Calculated properties

compound; space group; system; theory; mean outward NN displacement Δr around the defect [Å]; greatest distance moved by any host atom [Å]
rhombohedral C2MoSi; R3m, #160; Vac_C^× (4-fold site), supercell size: 28 atoms; GGA-PBE; 0.022; 0.566
cubic C3GeSi4; P-43m, #215; C_Si^×, supercell size: 32 atoms; GGA-PBE; -0.254; 0.261
MgZn2Te3; P-4m2; neutral Te vacancy (site 1 of 4), 24-atom cell; GGA-PBEsol; -0.279; 1.034
Sb4As3Br3; P-1; neutral Br-on-As antisite (3-fold site), 40-atom cell; PBE+D3(BJ); 0.293; 0.357
cubic InN; -; Vac_In^×, supercell size: 32 atoms; GGA-PBEsol; 0.230; 0.230
trigonal AlSb; P3m1, #156; Vac_Al^×, (0001)-oriented, in-plane biaxial strain of +2.25%, supercell size 36 atoms; DFT-LDA; -0.209; 0.331
hexagonal MoS2Se2Ti; P-6m2, #187; Vac_Se^×, supercell size: 24 atoms; r2SCAN+D3(BJ); -0.040; 0.044
cubic CaPt4Sc; F-43m, #216; Sc_Ca^×, supercell size: 24 atoms; r²SCAN; -0.026; 0.342
Cd5Se2Te3; Cm; neutral Cd-on-Te antisite (site 3 of 3), 30-atom cell; GGA-PBE; -0.041; 0.853
SnGe4STe4; Cm; neutral Te vacancy (site 1 of 4), 30-atom cell; GGA-PBE; -0.151; 0.706
monoclinic Cd2Mg2Te5Zn; Cm, #8; Vac_Cd^× (site 1 of 2), supercell size: 30 atoms; r²SCAN; -0.177; 0.282
Li2AgIn2; R3m; neutral Li-on-Ag antisite, 35-atom cell; r²SCAN; 0.019; 0.156